Calculated properties

With r²SCAN+rVV10, we obtain for BaMg2RhH8 in Pmmm, #47 a plasma energy (minimum over polarisation directions) of 3.37 eV, a solar-weighted absorptance of a planar surface of 58 %, a plasmonic figure of merit −ε′/ε″ at 633 nm of 0.00, a reflectance R at λ = 633 nm of 18 %, a T_vis (daylight, 10 nm thick film) of 91 % and a polarization contrast in reflectance at 633 nm of 43 points. With r2SCAN, we obtain for Pb3Zn17S17 in P3m1 (wavelength: 555, thickness: 200) a plasma energy (minimum over polarisation directions) of 0.00 eV, an intermediate-to-maximum principal plasma frequency ratio of 1, a reflectance R at λ = 555 nm of 21 %, a plasmonic figure of merit −ε′/ε″ at 555 nm of 0.00, a L* of 52 and a CIE a* of 0.00. With r2SCAN, we obtain for In3GaSn in P21/m (wavelength: 633, thickness: 10) a plasma energy (minimum over polarisation directions) of 7.28 eV, an intermediate-to-maximum principal plasma frequency ratio of 0.97, a reflectance R at λ = 633 nm of 86 %, a plasmonic figure of merit −ε′/ε″ at 633 nm of 1.83, a L* of 94 and a CIE a* of 1. With r2SCAN, we obtain for Lu3B2N3 in Cmmm a plasma energy (minimum over polarisation directions) of 1.70 eV, a solar-weighted absorptance of a planar surface of 64 %, a plasmonic figure of merit −ε′/ε″ at 633 nm of 0.00, a reflectance R at λ = 633 nm of 17 % and a T_vis (daylight, 10 nm thick film) of 73 %. With r2SCAN, we obtain for ScHfTi2N4 in P3m1, #156 a plasma energy (minimum over polarisation directions) of 4.40 eV, a solar-weighted absorptance of a planar surface of 26 %, a plasmonic figure of merit −ε′/ε″ at 633 nm of 4.07, a reflectance R at λ = 633 nm of 86 %, a polarization contrast in reflectance at 633 nm of 0 points and an intermediate-to-maximum principal plasma frequency ratio of 1. With r2SCAN, we obtain for Cs2Au in Cmcm, #63 a plasma energy (minimum over polarisation directions) of 1.37 eV, a solar-weighted absorptance of a planar surface of 75 %, a T_vis (daylight, 200 nm thick film) of 14 % and an intermediate-to-maximum principal plasma frequency ratio of 0.94. With r²SCAN+rVV10, we obtain for Ca2AgO3 in Immm, #71 a plasma energy (minimum over polarisation directions) of 0.22 eV, a solar-weighted absorptance of a planar surface of 66 %, a plasmonic figure of merit −ε′/ε″ at 633 nm of 0.00 and a reflectance R at λ = 633 nm of 39 %. With r2SCAN, we obtain for ZrNb2Os in P42/mmc, #131 (wavelength: 633, thickness: 10) a plasma energy (minimum over polarisation directions) of 4.28 eV, a reflectance R at λ = 633 nm of 62 %, a plasmonic figure of merit −ε′/ε″ at 633 nm of 0.01, a L* of 84, a CIE a* of -2 and a b* (yellowness/blueness) of 1. Calculations on UIr2B2C in I4/mmm, #139 (wavelength: 633, thickness: 10) with r2SCAN yield a plasma energy (minimum over polarisation directions) of 3.64 eV, a reflectance R at λ = 633 nm of 49 %, a plasmonic figure of merit −ε′/ε″ at 633 nm of 0.00, a L* of 76, a CIE a* of 0.00 and a b* (yellowness/blueness) of -4. Calculations on AcTeSe in P4/nmm, #129 (wavelength: 1064, thickness: 10) with r2SCAN yield a plasma energy (minimum over polarisation directions) of 0.65 eV, an intermediate-to-maximum principal plasma frequency ratio of 1, a photon-energy span of the optically clear window above the lowest-lying plasmon mode of 0.56 eV, a reflectance R at λ = 1064 nm of 71 %, a plasmonic figure of merit −ε′/ε″ at 1064 nm of 6.45 and a L* of 61. Calculations on Ga4Al6Sn in I4/mmm, #139 (wavelength: 633, thickness: 10) with PBE yield a plasma energy (minimum over polarisation directions) of 7.64 eV, a reflectance R at λ = 633 nm of 93 %, a plasmonic figure of merit −ε′/ε″ at 633 nm of 3.67, a L* of 97, a CIE a* of 0.00 and a b* (yellowness/blueness) of 0.00. Calculations on MgPdSn in P63mc (wavelength: 633, thickness: 10) with PBEsol yield a plasma energy (minimum over polarisation directions) of 6.27 eV, a reflectance R at λ = 633 nm of 64 %, a plasmonic figure of merit −ε′/ε″ at 633 nm of 0.49, a L* of 83, a CIE a* of 2 and a b* (yellowness/blueness) of 5.